DFT results

r²SCAN run on amorphous In-Ga oxide (In:Ga = 1:5), O atom (neighbours Ga at 1.93 Å (which has 4 O), Ga at 1.99 Å (4 O), In at 2.19 Å (5 O), In at 2.36 Å (6 O); 2.33 Å from the defect) at an O vacancy holding one H (charge +1; as H on metal; the missing O was bonded to 1 In and 2 Ga; nearest metals Ga at 1.9 Å, Ga at 2.1 Å, In at 2.2 Å, Ga at 3.6 Å and Ga at 3.6 Å) (remark: such values missed their lab check; a learned potential made the glass) finished: ¹⁷O quadrupole coupling C_Q (eQV_zz/h) = 3.34 MHz, EFG asymmetry parameter η = 0.52
HSE06 on r²SCAN geometries run on amorphous indium-zinc oxide (1:2 In:Zn), O atom (bonded to 1 In and 3 Zn; 2.65 Å from the defect) at interstitial H (charge -1; as H on metal; nearest metals Zn at 1.7 Å, Zn at 1.7 Å, Zn at 2.6 Å, Zn at 2.7 Å and Zn at 2.9 Å) (remark: such values missed their lab check; a learned potential made the glass; usually not the lowest form at this charge; includes a lasting rearrangement of the glass) finished: ¹⁷O quadrupole coupling C_Q (eQV_zz/h) = -1.34 MHz
r²SCAN run on amorphous In-Zn oxide (In:Zn = 5:1), O atom (bonded to 4 In; 2.69 Å from the defect) at an O vacancy (charge +2; the missing O was bonded to 4 In; nearest metals In at 2.4 Å, In at 2.4 Å, In at 2.5 Å, In at 2.6 Å and Zn at 3.7 Å) (remark: such values missed their lab check; a learned potential made the glass) finished: ¹⁷O quadrupole coupling C_Q (eQV_zz/h) = -2.43 MHz, EFG asymmetry parameter η = 0.41
HSE06 on r²SCAN geometries run on amorphous indium-gallium oxide (1:1 In:Ga), O atom (bonded to 3 In at 2.07 to 2.19 Å), non-defective cell, melt-quench realization 5 (remark: such values missed their lab check; a learned potential made the glass) finished: ¹⁷O quadrupole coupling C_Q (eQV_zz/h) = 6.03 MHz